Formula  Symmetry  System  Method  Remark  Result
BeCd2ZnTe4  R3m, No. 160  -  PET-OMAD-S (machine-learned potential)  -  arithmetic mean of the Voigt and Reuss shear moduli 18.24 GPa; modulus of elasticity (Hill average) 48.25 GPa; elastic tensor component C11 68.74 GPa; elastic tensor component C12 30.13 GPa; elastic tensor component C13 30.61 GPa; elastic tensor component C33 90.95 GPa
CsKTl2Pb2  P4mm, No. 99  -  HISS  -  computed bandgap 0.0 eV
barium aluminum tantalate  Fm-3m, No. 225  uniaxial strain ∥ [001]: +1.5%  CAM-B3LYP  -  computed bandgap 8.3 eV
BAl2N3  Cmc21  -  DFT (PBEsol)  -  arithmetic mean of the Voigt and Reuss shear moduli 155.2 GPa; modulus of elasticity (Hill average) 384.8 GPa; isotropic Poisson ratio (VRH) 0.240; theoretical Vickers hardness (Hv, empirical model) 23.43 GPa; longitudinal sound speed in the polycrystalline material 11.58 km/s
Sc2Zr2FeRuCo2  I4mm, No. 107  -  r²SCAN-L  -  computed bandgap 0.0 eV
Ba3AsBr3  Pm-3m  -  r²SCAN+D3(BJ)  without LO-TO splitting  ω_max(Γ) 119 cm⁻¹
Ba4AsP11  P1, No. 1  -  PET-MAD-S 1.6 (machine-learned potential)  -  arithmetic mean of the Voigt and Reuss shear moduli 21.37 GPa; modulus of elasticity (Hill average) 54.26 GPa; highest Gamma-point phonon wavenumber of the calculated cell 443.2 cm⁻¹; E_mix (ref. BaP3 and BaAs3, both P21/c) 2.139 meV per atom; isotropic Poisson ratio (VRH) 0.269; longitudinal sound speed in the polycrystalline material 4.163 km/s
RuPt5  Cmmm, No. 65  -  OFR2  -  near-Fermi-level density of states (DOS, window half-width ≈ 0.2 eV) 1.568 states/eV per atom
Ca2SF2  P-3m1, No. 164  +4.5% [0001]/[1-100] shear strain  AM05  without LO-TO splitting  ω_max(Γ) 333 cm⁻¹
VFeSb  F-43m  at 2.5 GPa  DFT (PBEsol)  -  lowest optical phonon frequency at Γ (imaginary shown as negative) 229.5 cm⁻¹
Cs2Rb2IBr3  Cm, No. 8  -  DFT (PBEsol)  -  longitudinal sound speed in the polycrystalline material 2.277 km/s; polycrystalline transverse sound velocity 1.210 km/s; elastic Debye temperature θD 113.1 K
Mn8SeTe7  P3m1, No. 156  -  PET-OMat-S (machine-learned potential)  not the ground state  arithmetic mean of the Voigt and Reuss shear moduli 10.20 GPa; modulus of elasticity (Hill average) 28.09 GPa; elastic tensor component C11 52.99 GPa; elastic tensor component C12 32.77 GPa; elastic tensor component C13 30.74 GPa; elastic tensor component C33 49.47 GPa